DFT results

| formula | symmetry | system | method | result |
|---|---|---|---|---|
| Hf2Se | P63/mmc | - | HSE | average DOS within approximately ±0.2 eV of the Fermi level 0.301 states/eV per atom |
| Co$_{2}$Fe$_{2}$Ni | R3m, #160 | (11$\bar{2}$0)-oriented surface, 7.4 Å film | HSE | calculated energy band gap 0.0 eV |